Computed values

| compound | space group | method | result |
|---|---|---|---|
| InAgPdNi | F-43m, #216 | r²SCAN | mean Bader charge (Ni) -0.07 e; mean Bader charge (Pd) -0.45 e; mean Bader charge (Ag) -0.08 e; mean Bader charge (In) 0.59 e |
| InNi2Zr2 | Cmmm, #65 | r²SCAN | mean Bader charge (Zr) 1.46 e; mean Bader charge (Ni) -1.16 e; mean Bader charge (In) -0.60 e |
| Ir2NaRb3O8 | C2/m, #12 | r²SCAN | mean Bader charge (Rb) 0.88 e; mean Bader charge (Na) 0.90 e; mean Bader charge (Ir) 1.97 e; mean Bader charge (O) -0.93 e |
| Bi3Ca7N2 | I4/mmm, #139 | r2SCAN+rVV10 | mean Bader charge (Ca) 1.38 e; mean Bader charge (Bi) -1.90 e; mean Bader charge (N) -1.99 e |
| Mo3Cr3Ga2 | Pmm2 | r²SCAN | mean Bader charge (Mo) -0.06 e; mean Bader charge (Cr) 0.36 e; mean Bader charge (Ga) -0.46 e |
| Zr2Zn2GaAl | P-6m2 | r²SCAN | mean Bader charge (Zr) 1.28 e; mean Bader charge (Zn) -1.08 e; mean Bader charge (Ga) -0.78 e; mean Bader charge (Al) 0.38 e |
| Li2UMo2O10 | P-1 | r²SCAN | mean Bader charge (Li) 0.92 e; mean Bader charge (U) 3.10 e; mean Bader charge (Mo) 2.75 e; mean Bader charge (O) -1.04 e |
| PtNi6Sb | Fm-3m, #225 | r²SCAN | mean Bader charge (Ni) 0.06 e; mean Bader charge (Pt) -0.68 e; mean Bader charge (Sb) 0.30 e |
| RhPbKO4 | Imma, #74 | r²SCAN | mean Bader charge (K) 0.84 e; mean Bader charge (Pb) 1.76 e; mean Bader charge (Rh) 1.49 e; mean Bader charge (O) -1.02 e |
| BiTlRb2 | P21/m, #11 | r2SCAN+rVV10 | mean Bader charge (Rb) 0.71 e; mean Bader charge (Tl) -0.30 e; mean Bader charge (Bi) -1.12 e |
| GaAgMg2 | P4/mmm, #123 | r²SCAN | mean Bader charge (Mg) 1.56 e; mean Bader charge (Ag) -1.57 e; mean Bader charge (Ga) -1.55 e |
| AlGaIr2Ti2 | P-6m2, #187 | r²SCAN | mean Bader charge (Ti) 1.35 e; mean Bader charge (Ir) -2.37 e; mean Bader charge (Ga) 0.24 e; mean Bader charge (Al) 1.79 e |
| C30H44S4 | P-1 | r2SCAN+rVV10 | mean Bader charge (C) -0.03 e; mean Bader charge (H) 0.00 e; mean Bader charge (S) 0.27 e |
| Ba2Hg3Pd7O14 | C2/m | r²SCAN | mean Bader charge (Ba) 1.65 e; mean Bader charge (Hg) 0.74 e; mean Bader charge (Pd) 1.09 e; mean Bader charge (O) -0.94 e |
| In3Au2Hf3 | P-62m, #189 | r²SCAN | mean Bader charge (Hf) 1.42 e; mean Bader charge (Au) -1.60 e; mean Bader charge (In) -0.35 e |
| Sr2Cu2Zn15 | R-3m | r²SCAN | mean Bader charge (Sr) 1.31 e; mean Bader charge (Cu) -0.19 e; mean Bader charge (Zn) -0.15 e |
| MgBaAs2 | I4/mmm, #139 | r2SCAN+rVV10 | mean Bader charge (Ba) 1.33 e; mean Bader charge (Mg) 1.58 e; mean Bader charge (As) -1.45 e |
| TlGaCl5 | P-1 | r2SCAN+rVV10 | mean Bader charge (Tl) 1.10 e; mean Bader charge (Ga) 1.66 e; mean Bader charge (Cl) -0.55 e |
| Al7Mg6 | R-3m, #166 | r²SCAN | mean Bader charge (Mg) 1.34 e; mean Bader charge (Al) -1.10 e |
| C12H15N3O7S | P21, #4 | r2SCAN+rVV10 | mean Bader charge (C) 0.35 e; mean Bader charge (H) 0.37 e; mean Bader charge (O) -1.31 e; mean Bader charge (N) -1.33 e; mean Bader charge (S) 3.36 e |
| MgSc2La6 | C2/m, #12 | r²SCAN | mean Bader charge (La) 0.02 e; mean Bader charge (Sc) 0.16 e; mean Bader charge (Mg) -0.44 e |
| PdPt6Sb | P4/mmm | r²SCAN | mean Bader charge (Pd) 0.16 e; mean Bader charge (Pt) -0.21 e; mean Bader charge (Sb) 1.10 e |
| Cs7O2Br3 | I4/mmm | r2SCAN+rVV10 | mean Bader charge (Cs) 0.79 e; mean Bader charge (O) -1.48 e; mean Bader charge (Br) -0.84 e |
| Ni2YbSi2 | I4/mmm, #139 | r²SCAN | mean Bader charge (Yb) 1.50 e; mean Bader charge (Ni) -0.59 e; mean Bader charge (Si) -0.16 e |
| Cd3(TeO3)2Br2 | C2/m | r2SCAN+rVV10 | mean Bader charge (Cd) 1.33 e; mean Bader charge (Te) 2.27 e; mean Bader charge (Br) -0.65 e; mean Bader charge (O) -1.21 e |
| IrCoSrB2 | I-4m2, #119 | r²SCAN | mean Bader charge (Sr) 1.41 e; mean Bader charge (Co) 0.05 e; mean Bader charge (Ir) -0.94 e; mean Bader charge (B) -0.25 e |
| SrHfP2 | R3m | r²SCAN | mean Bader charge (Sr) 1.39 e; mean Bader charge (Hf) 1.98 e; mean Bader charge (P) -1.69 e |
| Al2O3 | Pnnm, #58 | r²SCAN | mean Bader charge (Al) 2.57 e; mean Bader charge (O) -1.72 e |
| TcNaCl4 | P-1, #2 | r2SCAN+rVV10 | mean Bader charge (Na) 0.89 e; mean Bader charge (Tc) 1.28 e; mean Bader charge (Cl) -0.54 e |
| CsBr2F | P4/mmm, #123 | r2SCAN+rVV10 | mean Bader charge (Cs) 0.89 e; mean Bader charge (Br) -0.06 e; mean Bader charge (F) -0.77 e |
| Cd4CaO5 | I4/m, #87 | r²SCAN | mean Bader charge (Ca) 1.56 e; mean Bader charge (Cd) 1.23 e; mean Bader charge (O) -1.30 e |
| Sc6SbO12 | R-3, #148 | r²SCAN | mean Bader charge (Sc) 2.12 e; mean Bader charge (Sb) 3.09 e; mean Bader charge (O) -1.32 e |